compound	case	functional	remark	result
OH-terminated amorphous SiO$_2$ (4.1 OH nm⁻²)	reaction nPrCOOH → C4H7O2* + H* (by O-H scission, opening one of the surface's Si-O bonds; nPrCOOH = butanoic acid), 1.45 nm² cell	ωB97M-V//r2SCAN+rVV10	r2SCAN+rVV10 missed its lab check on barriers; one patch of a glass that a learned potential made; the slab has a lower form	transition-state energy relative to the adsorbed state 1.12 eV; ΔE$_{TS}$ (vs. separated reactants) -0.19 eV
2×1-reconstructed Si(001) with unrebonded SB steps, otherwise H-terminated	reaction SiH2CH3* + H* → SiH2* + CH4(g) (elimination from an adsorbed fragment; the group's CH3 leaves with the other site's H) at two neighbouring atoms of a step's edge (Si-SiH2CH3 and Si-H), 4.73 nm² cell	HSE06-D3(BJ)//r2SCAN+rVV10 with a ωB97M-V cluster correction	not checked against measurements	reaction barrier 3.09 eV